rVV10 run on AlS (P63/mmc) finished: cell volume per atom = 22.2 Å³/atom
PET-MAD-S 1.6 (machine-learned potential) run on MgScTa (I4mm) finished: C11 = 168.7 GPa, C12 = 5.78 GPa, C13 = 41.10 GPa, C33 = 120.4 GPa, C44 = 53.60 GPa
r²SCAN run on Sr2MnO4 (I4/mmm), +2.4% biaxial strain in the (100) plane, other dimensions held (remark: not the ground state) finished: lowest zone-center optical phonon frequency (negative if imaginary) = -146.1 1/cm
PBEsol run on Be₃Cd₃Se₅Te (P3m1) finished: cell volume per atom = 23.1 Å³/atom